Simulation summary

At the r2SCAN+rVV10 level, the band of the Hf-O stretch of OH bonded to Hf and In (one mode per cell) at the reacting site before the step O-HfCl3* + H2O → O-HfCl2(OH)* + HCl (earlier: HfCl4 binds at O-H and loses Cl as HCl) on a-InGaZnO4 surface at a coverage of 6.9 OH/nm² (1.2 nm² cell) (remark: such values missed their lab check in r2SCAN+rVV10; one small patch, and a learned potential made the glass; other bonds also changed, which the equation doesn't show) shows a harmonic wavenumber of 600 cm-1 and a harmonic wavenumber with D in place of H of 586 cm-1. At the PBE0-D3(BJ)//ωB97X-D3(BJ) level, the gas-phase dissociative ionization e⁻ + Cu(acac)(NMe3) → Cu(acac) + NMe3⁺ + 2 e⁻ (acac: acetylacetonato) (remark: not checked against measurements) shows a thermochemical threshold energy at 0 K of 8.83 eV. At the r2SCAN on HSE06 geometries level, an interstitial rhodium atom (Rh_i) in 4H-SiC (4H polytype, charge +1, spin 1, about C3v symmetry, nucleus: Si with 4 C at 1.86 to 1.95 Å and 1 Rh at 2.57 Å, 2.57 Å from the atom with the most spin, mean of 3 alike) (remark: the ground state is unsure) shows a net spin on the atom (in its Voronoi cell) of 0.009 electrons. At the r2SCAN+rVV10 level, a neutral Al atom on C's site in H-covered C(110) diamond (1.07 nm² cell) (remark: includes a rearrangement of the surface) shows a Bader charge of the Al atom (in the second atomic layer) of 2.41 e. At the PBEsol ΔSCF on r2SCAN geometries level, Al on C's site next to Si on C's site in C (Fd-3m) (charge +1, atom: Al with 9 C at 1.78 to 2.17 Å and 1 Si at 2.22 Å, part of the defect) (remark: such values missed their lab check, which had only other elements; one k-point can split like atoms by about 0.3 eV) shows a core-level Al 2p binding-energy shift (relative to Al on C's site at charge -1) of 5.08 eV. According to BEEF-vdW on rev-vdW-DF2 geometries, an ordered monolayer of the carboxylic acid C8H8O2 (R-COOH → RCOO* + H*, R = benzyl, H* on a surface anion) on clean wurtzite ZnO(10-10) (3.98 molecules per nm², 2 per cell) (remark: this kind of calculation missed its lab check; such changes were mostly too negative) has a change in work function on coating (the step in the vacuum level, with no band bending) of -0.30 eV. At the transition-state theory on r2SCAN+rVV10 level, one H2O molecule in Hf2Si2O5N2 glass (at one cell's bottleneck, centred 1.18 Å from the nearest atom of the undisturbed glass, closest contact H to O 1.79 Å) (remark: not checked against measurements; a learned potential made the glass; bonds of the glass change; may hold only below about 10^-5 Pa; for the intact gas, which may also react with the glass; the gas reacts beyond the saddle; uncertain by an order of magnitude or more; a real film may be far more permeable) shows a log10 of the permeability in mol/(m s Pa) (that cell's, dilute gas, 25 °C) of -53.6. At the HSE level, N on O's site in amorphous In-Ga-Zn oxide (In:Ga:Zn = 2:3:1) (at an O site originally bonded to Ga at 1.98 Å, In at 2.14 Å, In at 2.20 Å, In at 2.28 Å, Fermi level at the conduction band minimum, against ½N2 and ½O2) (remark: a learned potential made the glass; not checked against measurements, and a related check on crystals missed; one site in one model) shows a formation energy (charge +1) of 4.60 eV. According to r2SCAN+rVV10, the band of the skeletal bend at Si bonded to C, two N and O (mixed with the skeletal bend at N bonded to two C and Si; 2 modes per cell) at the reacting site after the step O-H* + SiMe2(NMe2)2 → O-SiMe(NMe2)2* + CH4 on amorphous SiO2 with 4.1 OH per nm² (1.5 nm² cell) (remark: one small patch, and a learned potential made the glass; the product may have lower forms) has a share of the named motion in the band of 38 %. According to PBEsol on r2SCAN+rVV10 geometries, an unsupported 6-cation-layer HfO2 (-111) slab cleaved from the monoclinic P21/c phase (with 2 H2O taken up on each face, doped with 1 Si for Hf per 44 Å² cell, dopants in the middle layers) (remark: not checked against measurements) has a solution energy (taking up α-cristobalite and giving off monoclinic HfO2) of 1.884 eV per Si. At the ωB97M-V//ωB97X-D3(BJ) level, the gas-phase dissociation Hf(NMe2)(OEt)⁺ → Hf(OEt) + NMe2⁺ (rearranged) (remark: not checked against measurements) shows a dissociation energy at 0 K of 3.60 eV. At the LAK on r2SCAN geometries level, an O atom (bonded to 2 Ga and 1 Zn at 1.84 to 1.97 Å) in amorphous phase of In-Ga-Zn-O with 1:4:1 cation stoichiometry (defect-free, quenched sample 8) (remark: such values missed their lab check; a learned potential made the glass; the sign means little, as η is near 1) shows a quadrupole coupling C_Q of ¹⁷O of -4.61 MHz.